First-principles data

r2SCAN+rVV10 predicts that RhBa₂H₄ (I4/mmm, tetragonal) has a heat of formation of -0.56 eV atom⁻¹.
hybrid DFT (HSE06) gives Li2SiS3 (Cmc21) a heat of formation of -1.17 eV atom⁻¹.
DFT (r2SCAN) predicts that RhLaSi₂ (Cmcm, orthorhombic) has a heat of formation of -0.99 eV atom⁻¹.
DFT (r2SCAN) gives CaB₂C₂ (I4/mcm, tetragonal) a heat of formation of -0.43 eV atom⁻¹.
r2SCAN+rVV10 predicts that Li₂NaPH₂ (P2₁/m, monoclinic) has a heat of formation of -0.44 eV atom⁻¹.
vdW-DF3-opt2 gives PtCd₂Te₂Br₄ (P3̄m1, trigonal) a heat of formation of -0.68 eV atom⁻¹.
DFT (r2SCAN) gives thallium formate (C2/c, monoclinic) a heat of formation of -0.92 eV atom⁻¹.
r2SCAN+rVV10 gives CsRbS (Pnma) a heat of formation of -1.27 eV atom⁻¹.
DFT-PBEsol gives Ag₂TcSc₂ (I4/mmm, tetragonal) a heat of formation of -0.28 eV atom⁻¹.
DFT (r2SCAN) gives CuBe2InTe4 (I-4) a heat of formation of -0.40 eV atom⁻¹.
DFT-PBEsol predicts that CdY₃O (Pm3̄m, cubic) has a heat of formation of -1.43 eV atom⁻¹.
DFT (r2SCAN) gives BiIn₂Na (Fm3̄m, cubic) a heat of formation of -0.12 eV atom⁻¹.
r2SCAN+rVV10 predicts that Ba2ScPaO6 (Fm-3m) has a heat of formation of -3.71 eV atom⁻¹.
r2SCAN+rVV10 predicts that WO3N2H4 (P3221) has a heat of formation of -1.06 eV atom⁻¹.
DFT (r2SCAN) gives potassium pentafluoroaluminate (P4/mmm, tetragonal) a heat of formation of -3.52 eV atom⁻¹.
In the lab, AlCu (C2/m) shows a formation enthalpy of -9.8 kcal/mol, or -0.212 eV/atom (298 K). DFT (r2SCAN) predicts that eta2-AlCu has a heat of formation of -0.20 eV atom⁻¹.
r2SCAN+rVV10 predicts that LuRa₂CsS₄ (Cmmm, orthorhombic) has a heat of formation of -2.14 eV atom⁻¹.
r2SCAN+rVV10 gives Tl2MoO4 (C2/m) a heat of formation of -1.67 eV atom⁻¹.
DFT (r2SCAN) predicts that TlAgTiTe3 (P21/m) has a heat of formation of -0.54 eV atom⁻¹.
r2SCAN+rVV10 predicts that Pb₂Tl₃K₃ (R3̄m, rhombohedral) has a heat of formation of -0.08 eV atom⁻¹.
Measurements on CdI2 (CdI2 type, P-3m1) find a formation enthalpy of -48 kcal/mol, or -0.694 eV/atom (298 K). r2SCAN+rVV10 gives CdI2 (P42/nmc) a heat of formation of -0.68 eV atom⁻¹.
hybrid DFT (HSE06) gives CsTi2O3F3 (F-43m) a heat of formation of -3.30 eV atom⁻¹.
r2SCAN+rVV10 predicts that Sn₃Bi₂Se₆ (C2/m, monoclinic) has a heat of formation of -0.42 eV atom⁻¹.
r2SCAN+rVV10 predicts that LiSn2Se3 (C2/m) has a heat of formation of -0.68 eV atom⁻¹.